First-principles data

r2SCAN run on Zr4Ni7Ge6 (Im-3m) finished: dNN(Ni–Ge) = 2.45 Å, dNN(Zr–Ni) = 2.79 Å
r2SCAN run on MnAsSe (P21/c) (remark: metallic, and in good metals electrons carry most of the heat) finished: ratio of bulk modulus to shear modulus = 2.39, longitudinal acoustic velocity = 4.39 km/s, shear wave velocity = 2.27 km/s, average acoustic velocity = 2.55 km/s, Debye temperature θD = 275 K, minimum lattice thermal conductivity = 0.65 W/m-K
r2SCAN+rVV10 run on Na-Ba-Sr-Bi compound Na3BaSr2Bi3 (Amm2) finished: cell volume per atom = 34.1 Å³ per atom
r2SCAN run on Hf4InSnC2 (P-6m2) finished: main component Vzz of the EFG tensor at C = 0.14 ×10²¹ V/m², asymmetry parameter of the electric field gradient at C = 0.00
r2SCAN run on Sr-Au-Ga-Sn compound Sr2Au3GaSn4 (P-4m2) finished: unscreened free-electron (Drude) plasma energy = 4.48 eV, lowest bare plasma energy over all polarisations = 2.94 eV, lowest plasmon frequency = 12.01 eV, Q_LSP (−ε′/ε″) at 633 nm = 0.05, solar-weighted absorptance of an optically thick sample = 40 %, visible light transmittance of a 10 nm film = 27 %
r2SCAN run on praseodymium neptunium oxide Pr2NpO6 (Pnnm) finished: b-axis electron effective mass = 4.1 m_e, conduction-band effective mass along c = 14 m_e, effective electron mass in the a direction = 25 m_e
r2SCAN+rVV10 run on K2ZnCl4 (Pna21) finished: effective hole mass along the crystallographic c axis = 0.58 m_e, a-axis hole effective mass = 8.2 m_e, hole eff. mass (b direction) = 11 m_e
r2SCAN run on Mg-In-Sn compound Mg14InSn (P4/mmm) finished: DOS at EF with SOC = 0.34 per eV per atom